{"compound": "GaP (gallium phosphide)", "system": "O(P)-N(P) pair, q = -1", "method": "r²SCAN", "remark": "such values missed their lab check, which had only other elements; one k-point can split like atoms by about 0.3 eV", "initial-state P 2p BE shift vs. pristine bulk (one atom, 5.6 Å from defect center) [eV]": -0.35, "initial-state Ga 2p BE shift vs. pristine bulk (one atom, 6.0 Å from defect center) [eV]": -0.40, "initial-state P 2p BE shift vs. pristine bulk (one atom, 6.0 Å from defect center) [eV]": -0.23}